Calculated properties

Task: estimate the DFT (PBEsol) result for orthorhombic WP$_2$(100) surface (7.9 Å film).
Answer: surface energy 2.69 J/m²

Task: estimate the r2SCAN meta-GGA result for the (100) surface of Sn3TeSe3 [P21/m] (8.8 Å film).
Answer: surface energy 0.11 J/m²